Calculated properties

NbSi7C4Ge4 (space group No. 156) by DFT (PBEsol) → average volume per atom 14.7 Å3/atom
Al2PAs (space group R3m), -1.2% biaxial strain in the (0001) plane by r2SCAN meta-GGA → average volume per atom 21.3 Å3/atom
TiNbGe2 (space group No. 65) by PET-OMat-S (machine-learned potential) → average volume per atom 16.8 Å3/atom
Pd2Co3 (space group R-3m) by MACE-MPA-0 (machine-learned potential) → average volume per atom 13.0 Å3/atom